DFT results

HfSiO4 (space group Cmmm), under +4.5% shear between [010] and [100] by PBEsol => total (electronic + ionic) dielectric constant 21.8; vs experiment: unstrained HfSiO4 (amorphous): static permittivity 15
MnCoPt6 (space group Pmm2) by r²SCAN => calculated bandgap 0.00 eV
CdZn2PAs (space group P4mm), on the lattice of PbZn2PAs by PBE => average nearest-neighbor distance ⟨dNN⟩ 2.600 angstrom, avg. NN distance at the Cd site (9 neighbors) 3.259 angstrom
SnSSe, sheet, biaxial in-plane strain ε = +2.4% by SCAN => strain energy 12.91 meV per atom, mean in-plane 2D stress (positive = tensile) 2.039 N/m